Calculated properties

4H-silicon carbide, substitutional Al on the C site, k configuration on the C sublattice, M(q = +5) = 0 μ_B, M(q = +4) = 1 μ_B | DD-r2SCAN (remark: it has rearranged away from the named sites; an unsure charge correction; such values missed their lab check) | photon energy of vertical emission on electron capture at charge +5, if radiative: 2.93 eV | E_opt (vertical), hole photoionization to the valence band from charge +5: 0.57 eV